Calculated properties

According to DFT-PBEsol, hexagonal Ru5Si3 [P6_3/mcm, No. 193] has an electronic density of states near the Fermi level (within about 0.4 eV) of 0.726 states/eV per atom.
According to MACE-MPA-0 (machine-learned potential), trigonal C2NbZr [P3m1, No. 156] has a formation energy of -0.26 eV per atom.
According to PET-OMat-S (machine-learned potential), 211 MAX phase AlCNb2 (-0.75% (0001) biaxial strain) has a total energy per atom referenced to zero strain of 1.203 meV atom⁻¹ and a mean in-plane stress σ∥ (positive = tensile) of -1.754 GPa.
At the vdW-DF-cx level, monoclinic CrN3Ti2 [C2/m, No. 12] shows an electronic density of states near the Fermi level (within about 0.4 eV) of 0.451 states/eV per atom, a spin polarization near the Fermi level of -8.80 % and a largest on-site spin moment of 1.619 Bohr magnetons.